Simulation summary

| Compound | Functional | Remark | Energy change on moving the defect from bulk NiAl to the boundary (negative if energetically favourable) [eV] |
|---|---|---|---|
| diffusion of the Ni self-interstitial along the Σ9 (221)[1-10] symmetric tilt grain boundary in CsCl-type NiAl | GGA-PBEsol | not checked against measurements | -3.89 |